Calculated properties

[r2SCAN+rVV10] Mg24Zn7NiTe32 in R3m (remark: the magnetic order is undecided): net moment = 0.0 μB/atom